Computed values

Si substituting for Ga, with H added, near the a-Al₂O₃/a-InGa₃Zn₂O₈ interface, in the amorphous InGa₃Zn₂O₈, 2.0 Å away from interface 1 / HSE06 (remark: one site in one model; shallow levels aren't counted; the passivant doesn't stay bonded at the defect; its depth differs with its charge) / stable charge state across the a-InGa₃Zn₂O₈ band gap: 2 e
O-deficient site (V_O) with added F close to the a-HfO₂/a-InGa₃Zn₂O₈ interface, in the amorphous InGa₃Zn₂O₈, 0.7 Å away from interface 2 / HISS (remark: one site in one model; shallow levels aren't counted) / stable charge state across the a-InGa₃Zn₂O₈ band gap: 1 e